Computed values

- a-SiO2 with 4.1 surface OH sites per nm², band of the rock of CH3 bonded to N (mixed with the rock of CH3 bonded to C; the higher in wavenumber of 2 such; 2 modes per cell) at the reacting site before the step O-H* + (O)2Hf(NEtMe)2* → (O)3Hf(NEtMe)* + HNEtMe (earlier: Hf(NEtMe)4 binds at O-H and loses NEtMe as HNEtMe, then the grafted group loses NEtMe as HNEtMe to another O-H), A_cell = 1.5 nm²: r2SCAN+rVV10 (remark: such values missed their lab check in r2SCAN+rVV10; one small patch, and a learned potential made the glass) harmonic wavenumber (intensity-weighted mean) 1236 cm-1